DFT results

orthorhombic scandium(III) telluride (001) on cubic YNiBi(110) | r2SCAN+rVV10 with HSE06 band edges | valence offset (film less substrate): -0.0685 eV | conduction offset (film less substrate): 0.0410 eV
hexagonal SrPd5(10-10)/cubic indium phosphide (110) interface | r2SCAN+rVV10 with HSE06 band edges (remark: this method failed a lab check: a barrier's change between two metals on one substrate) | electron barrier: 0.342 eV | hole barrier: 1.04 eV
cubic indium phosphide (100) with an orthorhombic Cs2Se3(010) overlayer | r2SCAN+rVV10 | work of separation: 0.520 J/m² | shortest distance across: 2.74 Å | interface dipole: -2.60 eV
aluminum(110)/arsenene monolayer | r2SCAN+rVV10 with HSE06 band edges (remark: this method failed a lab check: a barrier's change between two contacts, against spectra) | electron barrier: 0.623 eV | hole barrier: 1.48 eV
zinc/InGaAs2(110) contact | r2SCAN with HSE06 band edges (remark: this method failed a lab check: a barrier's change between two contacts on one III–V crystal; this method failed a lab check: a barrier's change between two nitrides or other such compounds on Si or Ge) | electron barrier: 0.0728 eV | hole barrier: 0.446 eV
P21/c Ba2TiO4(001) on I-42d CuGaS2(101), fit 2 | r2SCAN+rVV10 with HSE06 band edges | valence offset (film less substrate): -2.07 eV | conduction offset (film less substrate): 1.51 eV
P-3m1 SnS2(0001) on R-3c InF3(0001) | r2SCAN+rVV10 with HSE06 band edges | valence offset (film less substrate): 3.41 eV | conduction offset (film less substrate): -0.744 eV
ScPS4 bilayer | r2SCAN+rVV10 | normal stiffness: 42.0 GPa/nm | shear stiffness: 13.4 GPa/nm | gap between the layers' outermost nuclei: 1.79 Å
tetragonal lead titanate (100) on orthorhombic barium titanate (100) | r2SCAN+rVV10 with HSE06 band edges | valence offset (film less substrate): 0.847 eV | conduction offset (film less substrate): 0.189 eV
orthorhombic arsenic pentoxide (100) on cubic silicon(100) | r2SCAN+rVV10 with HSE06 band edges | valence offset (film less substrate): -3.24 eV | conduction offset (film less substrate): -0.563 eV
trigonal titanium disulfide (0001) on orthorhombic Bi2TeO6(110) | r2SCAN+rVV10 with HSE06 band edges | valence offset (film less substrate): 0.542 eV | conduction offset (film less substrate): -1.81 eV
a-Zr0.7Be0.3O1.7/4H-SiC interface | r2SCAN with hybrid band edges (remark: a learned potential made the glass) | hole barrier: 2.08 eV